| crystal | space group | system | theory | remark | result |
|---|---|---|---|---|---|
| Sc3Sb2S | P-3m1 | - | r2SCAN+SOC | - | density of states N(E) averaged over approximately EF ± 0.2 eV 0.334 states/eV per atom |
| Ta4InSe4S4 | F-43m | - | r2SCAN+SOC | doubtful: it includes the strain energy of another functional's geometry | ΔEf -1.02 eV/atom |
| MgZr2In5 | Pbam | point defect Cd(In) (site 2 of 3), 1 in every 20 substituted | PBEsol | - | ΔE_sub -0.16 eV |
| K2Pb2AsSb | P3m1 | - | optB88-vdW | - | computed largest gap near EF 0.455 eV; computed HOMO-LUMO gap 0.455 eV |
| Sn5Ge5Si6 | P3m1 | Sb substituting for Ge (site 5 of 5), 1 in 15 | LDA | doubtful: it includes the strain energy of another functional's geometry | ΔE_sub 0.55 eV |
| boron monoselenide (BSe) | Fmm2 | isolated sheet, 3 monolayers | revTPSS | - | computed bandgap 2.30 eV |
| NiI3 | R-3 | - | rVV10 | - | average volume per atom 31.7 Å³ per atom |
| Zn7S6Te | R3m | point defect Te(Zn)^0 (site 2 of 7), 42-atom host supercell, chemical potentials taken from the elemental phases | BEEF-vdW | doubtful: it includes the strain energy of another functional's geometry | formation energy 4.16 eV |
| V2MoFe | Fm-3m | - | PBEsol | - | Hill-averaged Poisson ratio 0.295; polycrystalline P-wave velocity 6.982 km/s; transverse elastic wave velocity in the polycrystal 3.765 km/s; Debye characteristic temperature from elastic data 537.5 K |
| EuMg2Sb2 | P-3m1 | As substituting for Sb, 25% As | PBEsol+U | - | density of states N(E) averaged over approximately EF ± 0.4 eV 0.028 states/eV per atom; spin polarisation in the vicinity of the Fermi level 63.35 %; net magnetic moment of the simulation cell (spin only) 14 Bohr magnetons; maximum site-projected spin moment 6.749 Bohr magnetons |
| In2GaTe2Se | I4mm | - | r2SCAN+D3(BJ) | - | density of states N(E) averaged over approximately EF ± 0.4 eV 0.413 states/eV per atom |
| AgZn2AlO4 | I-42m | point defect Ge(Al), 1 in every 4 substituted | r2SCAN+rVV10 | - | ΔE_sub 3.95 eV |
| BaCoGa6 | P4/mmm | Ru substituting for Co, 1 in 4 | LDA | doubtful: it includes the strain energy of another functional's geometry | ΔE_sub 0.16 eV |
| La4PdAg3 | P4/mmm | point defect Cd(Pd), 1 in every 4 substituted | HSE12 | - | density of states N(E) averaged over approximately EF ± 0.4 eV 0.619 states/eV per atom |
| MgVN2 | R-3m | (10-10)-oriented surface, 5.0 Å slab | PBEsol | - | surface energy σ 2.32 J m-2 |
| BaSiTe3 | P-1 | (001) surface, 7.9 Å film | PBEsol | - | E_vac − E_VBM 4.99 eV |
| AuAg2In | I4/mmm | (1 0 0)-oriented surface, 8.2 Å slab | r2SCAN | doubtful | density of states N(E) averaged over approximately EF ± 0.2 eV 0.368 states/eV per atom |
| ZrSnS4 | Pmc21 | sheet, 1 layer | HSE06+D3 | - | cleavage energy 0.22 J m-2 |
| PtGe2 | Pnnm | - | HSE06 | - | density of states N(E) averaged over approximately EF ± 0.4 eV 0.297 states/eV per atom |
| Ti2CoZn | P4/mmm | (1 1 0)-oriented surface, 10.6 Å slab | PBEsol | - | density of states N(E) averaged over approximately EF ± 0.2 eV 0.986 states/eV per atom; spin polarisation in the vicinity of the Fermi level 20.79 %; maximum site-projected spin moment 0.818 Bohr magnetons |
| tetragonal silicon disulfide | I-42d | point defect Se(Si), 1 in every 8 substituted | HSE06 | - | computed HOMO-LUMO gap 1.455 eV |
| SrLaAgIn | F-43m | (110) surface, 8.2 Å film | vdW-DF | doubtful: it includes the strain energy of another functional's geometry | surface energy σ 0.72 J m-2 |
| ilmenite-type zinc metatitanate | - | point defect Ni(Zn), 1 in every 8 substituted | PBEsol+DMFT | - | largest long-lived d-shell local moment in the paramagnetic state 1.849 Bohr magnetons; instantaneous d-shell moment (maximum over sites) 1.895 Bohr magnetons |
| PtPd3Ni4 | I4/mmm | - | HSE06 | - | density of states N(E) averaged over approximately EF ± 0.4 eV 0.395 states/eV per atom; spin polarisation in the vicinity of the Fermi level -49.84 %; maximum site-projected spin moment 1.246 Bohr magnetons |